DFT results

## In2Pd2RhSnY3 [Cm]
PBEsol results
density of states within about 0.4 eV of the Fermi level: 0.641 states/eV per atom

## P2Rh2Sr [I4/mmm], neutral vacant strontium site (Va(Sr)), 25-atom supercell
r2SCAN results
density of states within about 0.4 eV of the Fermi level: 0.582 states/eV per atom